CdBrI, isolated sheet, strained +1.6% along both in-plane axes; PBEsol (remark: doubtful); E_vac − E_CBM: 4.0 eV
SnO2, isolated sheet, in-plane uniaxial ε = -1%, ⊥ shortest lattice translation; rSCAN; E_vac − E_CBM: 5.4 eV
ScBCO, isolated sheet; LDA (remark: doubtful); E_vac − E_CBM: 4.8 eV
Bi2GaSbTe6, sheet, on the lattice of Bi2InSbTe6; MS2; E_vac − E_CBM: 4.4 eV
VS2, sheet, +3% biaxial strain in its plane; PBEsol+U; E_vac − E_CBM: 6.3 eV
PtSe2, isolated sheet, strained -1.5% along both in-plane axes; PBEsol; E_vac − E_CBM: 4.3 eV
VOBr, sheet, +2% biaxial strain in its plane; r2SCAN; E_vac − E_CBM: 5.4 eV
GeBi2Te4, isolated sheet; r2SCAN (remark: doubtful); E_vac − E_CBM: 4.2 eV